First-principles data

reaction Ti(CH3CH(CH3)O)2* → Ti(CH3CH(CH3)O)(CH3C(CH3)O)* + H* on Si-terminated C49-TiSi2(021) (axes a < c < b)
functional: RPBE//rev-vdW-DF2
remark: the surface itself rearranges; the barrier may be too low, as DFT didn't follow the whole path; the saddle is mainly another motion than the bond's breaking
forward barrier E$_a$,fwd, referenced to the adsorbed reactant: 1.41 eV

Si(100)-(2×1), with one H on each dimer atom, etch step (*Si)2(*SiH)SiF + F2(g) → (*Si)(*SiH)SiF2 + *SiF (F2 breaking the Si-Si back bond), 1.18 nm² cell
functional: HSE06-D3(BJ)//r²SCAN+rVV10
remark: not checked against measurements
product energy with respect to the separated reactants: -6.99 eV

gas-phase dissociative electron attachment e⁻ + MgCl(NHMe) → MgCl⁻ + NHMe
functional: B2GP-PLYP-D3(BJ)//ωB97X-D3(BJ)
remark: not checked against measurements
E$_{th}$ (thermochemical, 0 K): 1.61 eV

alpha-quartz silica in P3$_2$21, Ge$_{\mathrm{Si}}$–C$_{\mathrm{Si}}$ pair, charge +1, C1 symmetry, atom: the defect's C, with 3 O as neighbours
functional: r2SCAN meta-GGA
single-atom spring constant k$_{max}$ along the stiffest direction with all other atoms clamped: 75.4 eV/Å²
intermediate principal value of the onsite force-constant tensor Φ$_{ii}$ (all other atoms clamped): 70.8 eV/Å²
lowest eigenvalue of the single-atom Hessian (all other atoms frozen): 18.5 eV/Å²

a 3-atom Ta cluster on bare GaN(10-10), unreacted with the surface
functional: rev-vdW-DF2
remark: the same calculation in r2SCAN+rVV10 missed its lab check; rests on an intact structure that is metastable against reacting with the surface; the flat form isn't level
energy of the heaped or upright form less the flat-lying form: 1.92 eV

SiF$_4$ on H-covered Ru(0001) (θ_H = 1 ML, fcc hollows), non-dissociative adsorption, θ = 0.99 nm⁻²
functional: vdW-DF2
remark: not checked against measurements
adsorption energy, defined as E(adsorbate/surface) − E(surface) − E(free adsorbate): -0.22 eV

a-InZnO (In:Zn = 1:2), O atom (bonded to 3 Zn; 3.33 Å from the defect) at an O vacancy holding one H (charge +1; as H on metal; the missing O was bonded to 3 In and 1 Zn; nearest metals Zn at 2.1 Å, In at 2.1 Å, In at 2.6 Å, In at 3.1 Å and In at 3.2 Å)
functional: r2SCAN meta-GGA
remark: not checked against measurements; a learned potential made the glass; without the cell's charged background, about 0.2 eV higher per unit of positive charge; with the core hole its sign may differ
O 1s XPS binding energy shift (initial-state approximation) referenced to the mean of all O sites in the defect-free film: -0.51 eV
change in the atom's initial-state O 1s binding energy on introducing the defect: 0.08 eV

clean InP(110) surface, C atom (in CH3; bonded to 3 H, and to In of the surface) of reacted GaMe3 (split into C2H6Ga (on P) and CH3 (on In)), surface coverage 0.68 nm⁻²
functional: HSE06 ΔSCF on r²SCAN+rVV10 geometries
remark: its lab check passed, but had no case like this; other products may be lower
C 1s core ionization energy (relative to the vacuum level of the surface with no adsorbate, calibrated using one experimental peak): 287.88 eV

the gas-phase dissociative electron attachment e⁻ + CH2OMe → OCH3 + CH2⁻, parent molecule: methoxymethyl radical
functional: ωB97M-V//ωB97X-D3(BJ)
remark: not checked against measurements
E$_{th}$ (thermochemical, 0 K): 3.50 eV

step NH$_3$* + Cl* → NH$_2$* + HCl* on Al$_3$Ta(110) with Al termination
functional: harmonic transition-state theory on RPBE//rev-vdW-DF2
log10 of the backward rate constant in site⁻¹ s⁻¹ at 300 °C and unit coverages: 8.7

InGaZnO$_4$:Al (R3m, 25% substitution on the Zn site, [Al] = 3.1×10²¹ cm⁻³), Ga/Zn layer-ordered crystal, periodic neutral dopants, pristine r2SCAN cell, no SOC
functional: LAK on r²SCAN geometries
remark: the same calculation in HSE06 missed its lab check
ΔE$_{BM}$ (pristine host, rigid-band model, equal electron density): 1.960 eV
optical effective mass of the undoped host in the rigid-band approximation at the same electron concentration: 0.646 mₑ
unscreened plasmon energy of the undoped host at matched electron density in the rigid-band approximation (RBA): 2.56 eV

bare copper(111), tetrakis(dimethylamido)hafnium adsorbed on a full inhibitor layer of pyridine (bound by pyridine → C5H4N* + ½ H2; 4.7 per nm²), cell footprint 1.48 nm²
functional: r²SCAN+rVV10
shortest N–H distance between the molecule and an inhibitor (N in the molecule, H in the inhibitor): 2.43 Å
height of the precursor Hf atom above the topmost heavy atom of the undisturbed layer: 4.1 Å
net QTAIM (Bader) charge of the adsorbed species: 0.01 e

the reaction Zr(CH3)Cp2* → Zr(CH3)(Cp)* + (Cp)* on Si-terminated ZrSi2(021) (axes c < a < b)
functional: optB88-vdW//rev-vdW-DF2
remark: this method puts whole depositions too far uphill
reaction energy with each species adsorbed separately: -0.18 eV

OH adsorbed on aminated monoclinic HfO2(001), with 3.8 bridging NH2 and 3.8 bridging OH per nm², non-dissociative adsorption, θ = 0.95 nm⁻²
functional: r²SCAN+rVV10
remark: the surface is metastable, as it has a lower form
shortest bond from adsorbate O to surface Hf: 2.11 Å
largest Δd(O-H) on adsorption: -0.008 Å

Si–Ge bond oxidation by aqueous HO$_2$⁻ in the Si(OSiH$_3$)$_2$(GeH$_3$)-GeH$_3$ cluster model of native-oxide-covered SiGe, 3 additional explicit water molecules, 1 M etchant, stepwise oxidation
functional: PBE0-D3(BJ)/SMD//B3LYP-D4
remark: this method missed its lab check; no saddle was found, so a constrained structure stands in for it
G(TS1) − G(separated reactants) for Si–O formation at 25 °C: 37.0 kJ mol⁻¹

reaction ZrF$_2$(NH$_2$)(g) + e⁻ → ZrF(NH$_2$)(g) + F⁻(g)
functional: ωB97M-V//ωB97X-D3(BJ)
remark: not checked against measurements; a ground state's spin is unsure
E$_{th}$ (thermochemical, 0 K): 3.71 eV